DFT results

Within DFT (r2SCAN), the (310) facet of Zr5TiN6 (Cmcm) is found to have a work function of 3.1 eV.
The (010) facet of GdPd5 (Cmmm) was studied in DFT (r2SCAN), where its work function equals 4.9 eV.
The (201) facet of sigma-phase Ta11Pt4 was studied in DFT (r2SCAN), where its work function equals 4.1 eV.
Within DFT (r2SCAN), the (111) surface of Sc2Ir5AlB2 (P4/mbm) is found to have a work function of 4.0 eV.